DFT results

## Rh₃TiZr₂ (No. 71), (001) surface plane, thickness t = 14.6 Å
DFT (PBEsol) results
WF: 3.89 eV

## Chevrel-phase Mo₃Te₄
r²SCAN+rVV10 results
computed maximum bandgap in the neighbourhood of the Fermi energy: 0.852 eV
lab value: band gap 0 eV (hR15, a metal, no gap)

## Ni3AuO (Pm-3m)
r2SCAN meta-GGA results
cell length a: 3.832 Å

## AtPZn₂ (No. 122), (110) surface plane, thickness t = 8.5 Å
HSE12 results
ionization potential: 6.33 eV

## O₄ScW (No. 65), (010) surface plane, thickness t = 13.9 Å
HSE06 hybrid DFT results
remark: doubtful: it includes the strain energy of another functional's geometry
surface energy: 0.75 J/m^2

## TiV2Cr (P4/mmm)
r²SCAN+rVV10 results
DOS within ~0.2 eV of EF: 1.483 states/eV per atom
average electron speed at the Fermi level: 2.957 10⁵ m/s

## BaSr₂Zn (No. 12), magnesium-for-zinc substitution, 1 in every 8 substituted
r2SCAN meta-GGA results
substitutional energy: 0.38 eV

## AgAlSTe (No. 9)
HSE06 hybrid DFT results
average volume per atom: 25.7 Å3/atom

## NpPt (No. 63), (010) surface plane, thickness t = 5.1 Å
rMS-RPBEl results
WF: 2.80 eV

## Al₂InP₂Sb (No. 119), (100) surface plane, thickness t = 6.2 Å
mBEEF results
ionization potential: 5.29 eV

## InSb₂Zr (No. 38)
r2SCAN meta-GGA results
DOS within ~0.4 eV of EF: 0.327 states/eV per atom

## GeIn₂MgO₆ (No. 146), sulfur-for-oxygen substitution (site 2 of 2), 1 in every 24 substituted
DFT (PBEsol) results
remark: doubtful: the cell isn't fully relaxed
computed maximum bandgap in the neighbourhood of the Fermi energy: 1.608 eV
computed ε(lowest unoccupied) − ε(highest occupied): 1.608 eV